First-principles data

With revTPSS, we obtain for ordered Na<sub>0.5</sub>Li<sub>0.5</sub>S (space group P6<sub>3</sub>/mmc) (+3% biaxial strain parallel to (0001), zero out-of-plane strain) an energy relative to the unstrained cell of 7.990 meV/atom and a mean in-plane stress, positive in tension of 2.244 GPa. Calculations on In<sub>3</sub>GaSe<sub>3</sub>S (space group P3m1) ((0001)-plane biaxial strain: +3%) with PET-MAD-S 1.6+D3(BJ) (machine-learned potential) yield an energy relative to the unstrained cell of 13.56 meV/atom and a mean in-plane stress, positive in tension of 2.517 GPa. With GGA-PBE, we obtain for a nanosheet of HfZrS<sub>2</sub>Se<sub>2</sub> (both in-plane lattice constants changed by +1%) an energy relative to the unstrained cell of 2.156 meV/atom and a mean in-plane stress, positive in tension of 0.846 N/m. With PET-OMat-S+D3(BJ) (machine-learned potential), we obtain for ordered Ge<sub>0.75</sub>Si<sub>0.25</sub>O<sub>2</sub> (space group C2/m) (uniaxially strained by +0.75% along [100]) an energy relative to the unstrained cell of 0.293 meV/atom and a uniaxial stress, positive in tension of 1.370 GPa. Calculations on a nanosheet of GaSe (both in-plane lattice constants changed by +1.2%) with AM05 yield an energy relative to the unstrained cell of 2.505 meV/atom and a mean in-plane stress, positive in tension of 0.996 N/m. With MACE-MPA-0 (machine-learned potential), we obtain for MnFePt<sub>2</sub> (space group I-4m2) (uniaxially strained by -0.5% along [001]) an energy relative to the unstrained cell of 0.184 meV/atom and a uniaxial stress, positive in tension of -0.823 GPa. With non-SCC DFTB (tight binding), we obtain for 6H-SiC (uniaxially strained by +3% along [0001]) an energy relative to the unstrained cell of 10.23 meV/atom and a uniaxial stress, positive in tension of 6.057 GPa. Calculations on GeSb<sub>2</sub>Te<sub>4</sub> (space group R-3m) (uniaxially strained by -1% along [1-100]) with GGA-PBEsol yield an energy relative to the unstrained cell of 0.322 meV/atom and a uniaxial stress, positive in tension of -0.378 GPa. Calculations on a nanosheet of ordered W<sub>0.5</sub>Mo<sub>0.5</sub>Se<sub>2</sub> (both in-plane lattice constants changed by -2%) with PET-MAD-S 1.6 (machine-learned potential) yield an energy relative to the unstrained cell of 11.87 meV/atom and a mean in-plane stress, positive in tension of -2.989 N/m. Calculations on BaSrTi<sub>2</sub>O<sub>6</sub> (space group Imm2) ((001)-plane biaxial strain: +1.5%) with GGA-PBE yield an energy relative to the unstrained cell of 5.250 meV/atom and a mean in-plane stress, positive in tension of 4.465 GPa. With GGA-PBEsol, we obtain for GeSn<sub>2</sub>N<sub>4</sub> (space group P2<sub>1</sub>/m) ([100], [010] shear strain component = +1.8%) an energy relative to the unstrained cell of 0.487 meV/atom and a shear stress of 0.575 GPa. With GGA-PBE, we obtain for Na2In2GeS6 (space group Cc) (+1.5% uniaxial strain along [100]) an energy relative to the unstrained cell of 0.321 meV/atom and a uniaxial stress, positive in tension of 0.301 GPa. Calculations on ordered GaAs<sub>0.75</sub>Sb<sub>0.25</sub> (space group R3m) ((0001)-plane biaxial strain: -0.8%) with PET-OMAD-S (machine-learned potential) yield an energy relative to the unstrained cell of 1.292 meV/atom and a mean in-plane stress, positive in tension of -1.067 GPa. With PET-OMAD-S (machine-learned potential), we obtain for Y<sub>2</sub>AlSi<sub>2</sub> (space group Immm) (uniaxially strained by +3% along [010]) an energy relative to the unstrained cell of 6.368 meV/atom and a uniaxial stress, positive in tension of 3.362 GPa. Calculations on Sr2ZrTiO6 (space group I4/m) (+0.75% biaxial strain in the (001) plane) with MACE-MPA-0 (machine-learned potential) yield an energy relative to the unstrained cell of 1.262 meV/atom and a mean in-plane stress, positive in tension of 2.007 GPa. With PET-OMAD-S (machine-learned potential), we obtain for Y<sub>2</sub>Sc<sub>4</sub>InN<sub>7</sub> (space group Cm) (uniaxially strained by -1.5% along [100]) an energy relative to the unstrained cell of 2.483 meV/atom and a uniaxial stress, positive in tension of -4.465 GPa.